Crystal; Symmetry; Theory; Result
monoclinic La₂AgRbBr₈; P2/m; r2SCAN+rVV10; "minimum silver–bromine bond distance d_min 2.80 angstrom; minimum lanthanum–bromine bond distance d_min 2.88 angstrom; minimum rubidium–bromine bond distance d_min 3.28 angstrom"
tetragonal Mg₃YLa₄; P4/mmm; DFT-r2SCAN; "minimum lanthanum–magnesium bond distance d_min 3.43 angstrom; minimum lanthanum–yttrium bond distance d_min 3.68 angstrom"
MgTi2Al2; P4/mbm; DFT-r2SCAN; "first-neighbor distance r(Al–Al) 2.58 angstrom; minimum titanium–aluminum bond distance d_min 2.67 angstrom; minimum magnesium–aluminum bond distance d_min 2.95 angstrom"
hexagonal Ga₂Ni₃Zr; P6₃/mmc; DFT-r2SCAN; "minimum nickel–gallium bond distance d_min 2.41 angstrom; minimum zirconium–nickel bond distance d_min 2.69 angstrom"